DFT results

Calculations on LaUO4 [R-3m] with r²SCAN yield a magnetization M of 0.0 μB per atom.

Calculations on the (0001) face of SnTl2As2Se6 [P-3] with r2SCAN+rVV10 yield an electron affinity (semilocal DFT) of 4.17 eV and a semi-local DFT ionization potential (IP) of 4.92 eV.

Calculations on the (001) face of Y3PTe3 [P2_1/m] with r²SCAN (remark: on (001), O next to Y, H to Te and Y) yield a ΔE‡_diss(H2O*, r²SCAN) of 1.02 eV, a dissociative adsorption barrier of gas-phase H2O (r2SCAN) of 0.11 eV, an E_FS(H2O dissociation, adjacent fragments, r²SCAN) of -0.03 eV and a H2O dissociation TS energy (r2SCAN) of 0.107 eV.

With HSE06, we obtain for NdOSe [Cmce] (remark: 4f levels left out) a theoretical band gap of 1.2 eV.